- monoclinic GaSb2Se in C2/m: GGA-PBEsol mean distance from the Ga site to its 4 nearest neighbours 2.551 Å